Calculations on the (110) surface of tetragonal Mg-Mn-Rh compound MgMn$_{2}$Rh$_{3}$ (P4/mmm) (8.5 Å thin film) with DFT (r2SCAN) yield a surface energy of 1.89 J/m².

Calculations on rhombohedral Sr$_{2}$RuCuO$_{6}$ (strontium ruthenium copper oxide) (R3) with SevenNet-l3i5 (machine-learned potential) (remark: doubtful) yield a highest zone-centre vibration of the computed cell of 581.3 cm⁻¹.

Calculations on the (110) surface of tetragonal Cu-Al compound Cu$_{5}$Al$_{4}$ (I4/mmm) (5.6 Å thin film) with DFT (r2SCAN) yield a surface energy of 1.48 J/m².

Calculations on the (100) surface of monoclinic Zn$_{6}$S$_{5}$Se (C2) (5.7 Å thin film) with hybrid DFT (HSE06) yield a mean distance to the nearest neighbour of 2.299 Å, a distance between the film's outermost nuclei of 4.075 Å and a shortest distance between two atoms of 2.265 Å.